First-principles data

According to DFT (r2SCAN), an O atom (bonded to 3 Ga; 2.90 Å from the defect) at interstitial H (charge -1; as a hydroxyl; nearest metals Ga at 2.5 Å, Zn at 2.5 Å, Ga at 2.5 Å, Ga at 2.5 Å and Ga at 2.7 Å) in a-InGaZnO (In:Ga:Zn = 1:4:1) (remark: not checked against measurements; a learned potential made the glass; metals trap two of the electrons, and in HSE06 such forms are almost never as stable as charge +1; includes a lasting rearrangement of the glass; without the cell's charged background, about 0.2 eV higher per unit of positive charge; with the core hole its sign may differ) has an initial-state O 1s core-level binding energy shift relative to the O average in the defect-free film of 0.10 eV and an initial-state ΔBE(O 1s) vs. the same atom without the defect of 0.02 eV.

According to DFT (r2SCAN), an O atom (neighbours Ga at 1.88 Å (which has 5 O), Ga at 1.92 Å (3 O), In at 2.08 Å (5 O); 3.23 Å from the defect) at an O vacancy with one H 3.2 Å away (charge -1; as H on metal; the missing O was bonded to 1 In and 2 Ga; the metals nearest to the vacant site are In at 1.7 Å, Ga at 1.7 Å, Ga at 2.2 Å, Ga at 2.6 Å and Ga at 3.5 Å) in amorphous indium gallium oxide with an atomic In:Ga ratio of 1:1 (remark: not checked against measurements; a learned potential made the glass; metals trap two of the electrons, and in HSE06 such forms are almost never as stable as charge +1; includes a lasting rearrangement of the glass; without the cell's charged background, about 0.2 eV higher per unit of positive charge; with the core hole its sign may differ) has an initial-state O 1s core-level binding energy shift relative to the O average in the defect-free film of -0.51 eV and an initial-state ΔBE(O 1s) vs. the same atom without the defect of -0.65 eV.

According to DFT (r2SCAN), an O atom (neighbours Ga at 1.81 Å (which has 4 O), In at 2.01 Å (5 O), Zn at 2.48 Å (5 O)) in a-InGaZnO (In:Ga:Zn = 1:2:1) (sample 6, generated by quenching, no defect introduced) (remark: not checked against measurements; a learned potential made the glass) has an initial-state O 1s core-level binding energy shift relative to the O average in the defect-free film of -0.54 eV.

At the DFT (r2SCAN) level, an O atom (bonded to 1 In and 3 Zn; 2.61 Å from the defect) at an O vacancy holding one H (charge -1; as H on metal; the missing O was bonded to 3 In and 1 Zn; nearest metals In at 2.0 Å, In at 2.1 Å, Zn at 2.4 Å, Zn at 3.2 Å and Zn at 3.2 Å) in a-InGaZnO (In:Ga:Zn = 2:1:3) (remark: not checked against measurements; a learned potential made the glass; it may ionize in a larger cell; metals trap two of the electrons, and in HSE06 such forms are almost never as stable as charge +1; includes a lasting rearrangement of the glass; without the cell's charged background, about 0.2 eV higher per unit of positive charge; with the core hole its sign may differ) shows an initial-state O 1s core-level binding energy shift relative to the O average in the defect-free film of 0.18 eV and an initial-state ΔBE(O 1s) vs. the same atom without the defect of -0.30 eV.